Computed values

a learned potential, which relaxed it where DFT didn't predicts that CaSc<sub>5</sub>P<sub>4</sub> in P-3m1, trigonal has an equilibrium volume predicted by a machine-learned interatomic potential of 21.68 Å^3/atom, a MLFF formation energy at the MLFF-optimized geometry of -1.260 eV per atom and a MLIP hull distance at the MLIP-optimized geometry of 93 meV per atom.
a learned potential, which relaxed it where DFT didn't predicts that Ir2Ga2Ge in P-3m1 has an equilibrium volume predicted by a machine-learned interatomic potential of 15.65 Å^3/atom, a MLFF formation energy at the MLFF-optimized geometry of -0.352 eV per atom and a MLIP hull distance at the MLIP-optimized geometry of 125 meV per atom.
a learned potential, which relaxed it where DFT didn't gives Ti<sub>4</sub>WB<sub>2</sub> in Cmmm, orthorhombic an equilibrium volume predicted by a machine-learned interatomic potential of 13.11 Å^3/atom, a MLFF formation energy at the MLFF-optimized geometry of -0.402 eV per atom and a MLIP hull distance at the MLIP-optimized geometry of 79 meV per atom.
a learned potential, which relaxed it where DFT didn't gives Ca<sub>2</sub>PdH<sub>4</sub> in I4/mmm, tetragonal an equilibrium volume predicted by a machine-learned interatomic potential of 12.15 Å^3/atom, a MLFF formation energy at the MLFF-optimized geometry of -0.434 eV per atom and a MLIP hull distance at the MLIP-optimized geometry of 161 meV per atom.
the learned potential PET-MAD, at its own relaxed structure and not DFT's predicts that Tl<sub>8</sub>Te<sub>7</sub> in I4/m, tetragonal has an equilibrium volume predicted by a machine-learned interatomic potential of 35.09 Å^3/atom, a MLFF formation energy at the MLFF-optimized geometry of -0.293 eV per atom and a MLIP hull distance at the MLIP-optimized geometry of 46 meV per atom.
a learned potential, which relaxed it where DFT didn't gives BaPtBe in P213 an equilibrium volume predicted by a machine-learned interatomic potential of 22.37 Å^3/atom, a MLFF formation energy at the MLFF-optimized geometry of -0.481 eV per atom and a MLIP hull distance at the MLIP-optimized geometry of 127 meV per atom.
the learned potential PET-MAD, at its own relaxed structure and not DFT's gives Li<sub>3</sub>PaO<sub>4</sub> in Pm-3n, cubic an equilibrium volume predicted by a machine-learned interatomic potential of 9.94 Å^3/atom, a MLFF formation energy at the MLFF-optimized geometry of -2.681 eV per atom and a MLIP hull distance at the MLIP-optimized geometry of 249 meV per atom.
a learned potential, which relaxed it where DFT didn't predicts that Na<sub>3</sub>Sn in Pmm2, orthorhombic has an equilibrium volume predicted by a machine-learned interatomic potential of 27.95 Å^3/atom, a MLFF formation energy at the MLFF-optimized geometry of -0.095 eV per atom and a MLIP hull distance at the MLIP-optimized geometry of 104 meV per atom.
a learned potential, which relaxed it where DFT didn't predicts that Lu2Zn15Pb2 in R-3m has an equilibrium volume predicted by a machine-learned interatomic potential of 17.22 Å^3/atom, a MLFF formation energy at the MLFF-optimized geometry of -0.106 eV per atom and a MLIP hull distance at the MLIP-optimized geometry of 92 meV per atom.
a learned potential, which relaxed it where DFT didn't gives LiPtH<sub>3</sub> in Pm-3m, cubic an equilibrium volume predicted by a machine-learned interatomic potential of 8.45 Å^3/atom, a MLFF formation energy at the MLFF-optimized geometry of -0.260 eV per atom and a MLIP hull distance at the MLIP-optimized geometry of 73 meV per atom.
a learned potential, which relaxed it where DFT didn't predicts that Rb2AgVO4 in P21 has an equilibrium volume predicted by a machine-learned interatomic potential of 17.86 Å^3/atom, a MLFF formation energy at the MLFF-optimized geometry of -1.919 eV per atom and a MLIP hull distance at the MLIP-optimized geometry of 43 meV per atom.
a learned potential, which relaxed it where DFT didn't predicts that Sc<sub>2</sub>GaS<sub>2</sub> in P4/nmm, tetragonal has an equilibrium volume predicted by a machine-learned interatomic potential of 18.38 Å^3/atom, a MLFF formation energy at the MLFF-optimized geometry of -1.619 eV per atom and a MLIP hull distance at the MLIP-optimized geometry of 123 meV per atom.
a learned potential, which relaxed it where DFT didn't gives Ge2P in F-43m an equilibrium volume predicted by a machine-learned interatomic potential of 21.33 Å^3/atom, a MLFF formation energy at the MLFF-optimized geometry of 0.052 eV per atom and a MLIP hull distance at the MLIP-optimized geometry of 69 meV per atom.
a learned potential, which relaxed it where DFT didn't predicts that TlIrTe2 in R-3m has an equilibrium volume predicted by a machine-learned interatomic potential of 26.26 Å^3/atom, a MLFF formation energy at the MLFF-optimized geometry of -0.220 eV per atom and a MLIP hull distance at the MLIP-optimized geometry of 67 meV per atom.
a learned potential, which relaxed it where DFT didn't gives Cs<sub>3</sub>AuHg in R3c, rhombohedral an equilibrium volume predicted by a machine-learned interatomic potential of 54.97 Å^3/atom, a MLFF formation energy at the MLFF-optimized geometry of -0.117 eV per atom and a MLIP hull distance at the MLIP-optimized geometry of 54 meV per atom.
a learned potential, which relaxed it where DFT didn't predicts that LiHo<sub>2</sub>Ag<sub>3</sub>Al<sub>2</sub> in P-4m2, tetragonal has an equilibrium volume predicted by a machine-learned interatomic potential of 18.87 Å^3/atom, a MLFF formation energy at the MLFF-optimized geometry of -0.298 eV per atom and a MLIP hull distance at the MLIP-optimized geometry of 49 meV per atom.
a learned potential, which relaxed it where DFT didn't gives ScBeC in P-6m2, hexagonal an equilibrium volume predicted by a machine-learned interatomic potential of 10.06 Å^3/atom, a MLFF formation energy at the MLFF-optimized geometry of -0.577 eV per atom and a MLIP hull distance at the MLIP-optimized geometry of -62 meV per atom.
a learned potential, which relaxed it where DFT didn't gives YPdAuPb in F-43m, cubic an equilibrium volume predicted by a machine-learned interatomic potential of 20.37 Å^3/atom, a MLFF formation energy at the MLFF-optimized geometry of -0.670 eV per atom and a MLIP hull distance at the MLIP-optimized geometry of 65 meV per atom.
a learned potential, which relaxed it where DFT didn't predicts that Li<sub>6</sub>SrRh<sub>2</sub> in P6/mmm, hexagonal has an equilibrium volume predicted by a machine-learned interatomic potential of 17.29 Å^3/atom, a MLFF formation energy at the MLFF-optimized geometry of -0.014 eV per atom and a MLIP hull distance at the MLIP-optimized geometry of 67 meV per atom.
a learned potential, which relaxed it where DFT didn't predicts that Sc<sub>2</sub>Be<sub>2</sub>P<sub>3</sub> in R-3m, rhombohedral has an equilibrium volume predicted by a machine-learned interatomic potential of 15.26 Å^3/atom, a MLFF formation energy at the MLFF-optimized geometry of -1.077 eV per atom and a MLIP hull distance at the MLIP-optimized geometry of -1 meV per atom.
a learned potential, which relaxed it where DFT didn't predicts that Sc<sub>2</sub>Be<sub>2</sub>Si<sub>2</sub>As in R-3m, rhombohedral has an equilibrium volume predicted by a machine-learned interatomic potential of 16.38 Å^3/atom, a MLFF formation energy at the MLFF-optimized geometry of -0.536 eV per atom and a MLIP hull distance at the MLIP-optimized geometry of 164 meV per atom.
a learned potential, which relaxed it where DFT didn't predicts that LaLuF6 in Amm2 has an equilibrium volume predicted by a machine-learned interatomic potential of 12.73 Å^3/atom, a MLFF formation energy at the MLFF-optimized geometry of -4.387 eV per atom and a MLIP hull distance at the MLIP-optimized geometry of 72 meV per atom.
a learned potential, which relaxed it where DFT didn't predicts that SrPdGe in Cmcm has an equilibrium volume predicted by a machine-learned interatomic potential of 21.79 Å^3/atom, a MLFF formation energy at the MLFF-optimized geometry of -0.685 eV per atom and a MLIP hull distance at the MLIP-optimized geometry of 91 meV per atom.
a learned potential, which relaxed it where DFT didn't gives Zr<sub>2</sub>CuBe<sub>3</sub> in Imm2, orthorhombic an equilibrium volume predicted by a machine-learned interatomic potential of 14.02 Å^3/atom, a MLFF formation energy at the MLFF-optimized geometry of -0.118 eV per atom and a MLIP hull distance at the MLIP-optimized geometry of 83 meV per atom.